Simulation summary

## IrSi (space group Pnma), I bound to the Ir vacancy, I coordinated by 6 Si and 4 Ir
r2SCAN+rVV10 on rescaled r2SCAN geometries results
remark: not checked against measurements; the lowest interstitial has a host atom off its site, which may take a high barrier to reach; the small cell strains the interstitial, raising its energy
binding energy of interstitial I to the vacancy (positive if they attract, without zero-point energy): 2.14 eV
binding energy of interstitial I to the vacancy (positive if they attract, with zero-point energy from r2SCAN): 2.14 eV

## AlOs (space group Pm-3m), I bound to the Al vacancy, I coordinated by 8 Os and 6 Al
PBEsol on rescaled r2SCAN geometries results
remark: not checked against measurements; the lowest interstitial has a host atom off its site, which may take a high barrier to reach; the small cell strains the interstitial, raising its energy; the lone vacancy reconstructs, with one Os atom moved from its own site to a site of Al
binding energy of interstitial I to the vacancy (positive if they attract, without zero-point energy): 8.67 eV
binding energy of interstitial I to the vacancy (positive if they attract, with zero-point energy from r2SCAN): 8.67 eV